Simulation summary

formula & symmetry & system & theory & remark & density of states N(E) averaged over approximately EF ± 0.2 eV [states/eV per atom] \\
\hline
RhGe & Pnma & (001) surface, 12.9 Å film & LDA & - & 0.472 \\
Ca₆GaZn₅ (010) & #65 & 15.3 Å slab & r²SCAN+SOC & - & 0.683 \\
Ca₂PdPt (110) & #225 & 4.9 Å slab & HSEsol & - & 0.363 \\
CaCuRuSi₂ & - & (100) slab, ≈8 Å thick, Ca → La substitution at the outermost Ca sites & HSE12s & doubtful & 0.353 \\